DFT results

With PBE+D3(BJ), we obtain for Ga₂NP [P3m1, no. 156] a ΔH_f of -0.19 eV/atom. Measurements on Al2CdO4 (phase not stated) find a formation enthalpy of -458.8 kcal/mol (298 K). Calculations on Al₂CdO₄ [R3m, no. 160] with PBE (remark: doubtful: it includes the strain energy of another functional's geometry) yield a ΔH_f of -2.33 eV/atom. With PBEsol+D3(BJ), we obtain for Ga4TeSeS2 [P3m1] a ΔH_f of -0.52 eV/atom. With r2SCAN+D3(BJ), we obtain for VNb₃C₂ [P3m1, no. 156] a ΔH_f of -0.56 eV/atom. In experiments on NiSi2 (Fm-3m), the formation enthalpy is -86.5 kJ/mol (298 K). With MACE-MPA-0 (machine-learned potential), we obtain for NiSi2 [Fm-3m] a ΔH_f of -0.35 eV/atom. With PET-OMAD-S (machine-learned potential), we obtain for ReNbSi₄ [C2/m, no. 12] a ΔH_f of -0.51 eV/atom. Calculations on a nanosheet of PbTe with SevenNet-l3i5 (machine-learned potential) yield a ΔH_f of -0.35 eV/atom. Experimentally, ZrTiO4 (Pbcn) has a formation enthalpy of -2024.1 kJ/mol (298 K). Calculations on ordered Ti₀.₅Zr₀.₅O₂ [I4₁/a, no. 88] with MACE-MPA-0 (machine-learned potential) yield a ΔH_f of -3.34 eV/atom.